## hafnon (hafnium silicate), fluorine–nitrogen complex (F(O)–N(O)), charge +1, spin 1/2, about Cs symmetry, nucleus: Hf with 6 O at 2.05 to 2.24 Å, 1 N at 2.19 Å and 1 F at 2.61 Å, 2.19 Å from the atom with the most spin
HSE06 results
remark: the isotropic part lacks core polarization
¹⁷⁷Hf principal hyperfine coupling constant (smallest in magnitude): -22.3 MHz
¹⁷⁷Hf principal hyperfine coupling constant (middle by magnitude): -23.4 MHz
¹⁷⁷Hf principal hyperfine coupling constant (largest in magnitude): -26.7 MHz

## orthorhombic HfO2 (hafnium oxide) (space group Pca21, No. 29), tungsten atom occupying a hafnium lattice site (W(Hf)), charge +1, spin 1/2, about C1 symmetry, nucleus: Hf with 7 O at 2.03 to 2.30 Å, 3.93 Å from the atom with the most spin
HSE06 results
remark: hardly checked against measurements for such a metal; the electron may be partly the host's own; the isotropic part lacks core polarization
¹⁷⁷Hf principal hyperfine coupling constant (smallest in magnitude): 5.01 MHz
¹⁷⁷Hf principal hyperfine coupling constant (middle by magnitude): 5.11 MHz
¹⁷⁷Hf principal hyperfine coupling constant (largest in magnitude): 6.75 MHz

## ordered Hf0.5Zr0.5O2 (space group Pc, No. 7), aluminum–nitrogen complex (Al(Zr)–N(O)), polar orthorhombic phase, Hf and Zr in alternate (001) planes, charge +1, spin 1/2, on the O site with 1 Hf and 2 Zr at a mean 2.11 Å, about C1 symmetry, nucleus: Hf with 6 O at 2.03 to 2.20 Å and 1 N at 2.34 Å, 2.34 Å from the atom with the most spin
HSE06 results
remark: the isotropic part lacks core polarization
¹⁷⁷Hf principal hyperfine coupling constant (smallest in magnitude): -15.1 MHz
¹⁷⁷Hf principal hyperfine coupling constant (middle by magnitude): -15.2 MHz
¹⁷⁷Hf principal hyperfine coupling constant (largest in magnitude): -17.1 MHz